Within r2SCAN+rVV10, the reaction Zr(CH3)4* → Zr vacancy + Zr(CH3)4(g) at a top Zr atom (originally bonded to 6 F; already out on the surface, 6.4 Å from its lattice site) on fluorinated m-ZrO$_{2}$($\bar{1}$11) with 18.0 F/nm² (in a rebuilt form of the surface, 1.33 nm² cell) (remark: not checked against measurements; the surface has many rebuilt forms, and lower ones may exist; the surface is metastable, as it has a lower form) is found to have a desorption energy of the etch product of 1.65 eV.